DFT results

silicon (Si), defect pair of H at an interstitial site and O at an interstitial site (Hᵢ–Oᵢ), charge +1, Cs symmetry, atom: the defect's O, with 2 Si as neighbours
functional: r2SCAN
∠(Si–O–Si): 138 deg